r2SCAN+rVV10 predicts that C13H15Fe2O6PS2 (P-1) has a mean Bader basin volume (Fe) of 9.7 Å³, a mean Bader basin volume (H) of 6.4 Å³, a mean Bader basin volume (C) of 9.7 Å³, a mean Bader basin volume (P) of 9.2 Å³, a mean Bader basin volume (O) of 19.6 Å³ and a mean Bader basin volume (S) of 22.1 Å³. DFT-r2SCAN predicts that Ga3Zn4CuLa2 (P-4m2) has a mean interband ε2 from 800 to 2500 nm of 33. DFT-r2SCAN gives HfSc2Se4 (Cmmm) a shear modulus of 45.4 GPa, a Young's modulus of 111 GPa, a Poisson ratio of 0.22, a density of 6.16 g/cm³, a hydrostatic bulk modulus of 67.1 GPa and a universal anisotropy index of 0.49. DFT-r2SCAN gives HfTa2Mn9 (R-3m) a field gradient Vzz (Hf) of -8.05 ×10²¹ V/m², a field gradient's asymmetry (Hf) of 0.41, a quadrupole coupling size (Hf) of 656 MHz, a highest NQR line (Hf) of 138 MHz, a field gradient Vzz (Ta) of -3.19 ×10²¹ V/m² and a field gradient's asymmetry (Ta) of 0.72. r2SCAN+rVV10 gives SnBaS3 (Pnma) an electron mass (along b) of 0.35 m_e, an electron mass (along a) of 1.8 m_e and an electron mass (along c) of 1.9 m_e. DFT-r2SCAN predicts that Cs3SbF8 (P63mc) has an electron density of states mass of 1.2 m_e, an effective density of conduction states at 300 K of 3.1e+19 per cm³, a distance to the next conduction band of 0.39 eV, a hole mass of 15 m_e, a hole density of states mass of 15 m_e and an effective density of valence states at 300 K of 1.4e+21 per cm³. r2SCAN+U predicts that OsFeTlO6 (P312) has a quadrupole coupling size (O) of 3.59 MHz and a highest NQR line (O) of 1.01 MHz. DFT-r2SCAN gives Co2N (P-31m) a mean Bader basin volume (Co) of 9.6 Å³ and a mean Bader basin volume (N) of 7.8 Å³.